When ordered Zr₀.₇₅Ti₀.₂₅FeH [Fmm2] is calculated with PBEsol+SOC, the net moment is 0.32 μB/atom.

When a (0 0 1)-oriented surface of VSi₂O₆ [C2/c] (7.5 Å thick) is calculated with HSE06, the net moment is 0.11 μB/atom.

When the (010) surface of La2NiRuO6 [P21/c] (11.3 Å film) is calculated with HISS, the net moment is 0.40 μB/atom.

We ran r2SCAN on a (1 0 0)-oriented surface of Cs₄RhO₄ [I4/m] (4.3 Å thick) (remark: not the ground state) and found that its net moment is 0.33 μB/atom.

When a (1 1 0)-oriented surface of brannerite UTi₂O₆ (10.3 Å thick) is calculated with r2SCAN, the net moment is 0.22 μB/atom.

When the (11-20) surface of TaNb2VN4 [P-6m2] (7.2 Å film) is calculated with EV93, the net moment is 0.18 μB/atom.

When Ba₂Ca₂MnCoN₄ [Cm] is calculated with PBEsol, the net moment is 0.21 μB/atom.

When the (010) surface of K2AuCoO4 [Amm2] (11.1 Å film) is calculated with HSE06, the net moment is 0.25 μB/atom.

When CuMoO₄ [C2/c] is calculated with PBEsol, the net moment is 0.14 μB/atom.

When the (0001) surface of CoNi2 [P-3m1] (6.0 Å film) is calculated with WC, the net moment is 1.06 μB/atom.

When V2FeS4 [C2/m] is calculated with PBEsol+SOC, the net moment is 0.37 μB/atom.

When a (0 1 0)-oriented surface of CuMnBiSe₃ [P2₁/m] (7.9 Å thick) is calculated with HSE06 (remark: not the ground state), the net moment is 0.83 μB/atom.

We ran WC on Ni₂Cu [C2/c] and found that its net moment is 0.31 μB/atom.

When Ca₃FeN₃ [Cmcm] is calculated with r2SCAN, the net moment is 0.43 μB/atom.

We ran HISS on the (110) surface of TiVO4 [Pmma] (4.0 Å film) and found that its net moment is 0.17 μB/atom.

We ran PBEsol on PtCo₃ [Fmmm] and found that its net moment is 1.36 μB/atom.